Q: What does r2SCAN give for Au self-diffusion along the symmetric Σ5 [001] tilt boundary with (310) boundary plane in fcc Au (remark: this method missed its lab check)?
A: The energy required to form an Au vacancy is 0.17 eV and the self-interstitial formation energy in Au is 0.71 eV.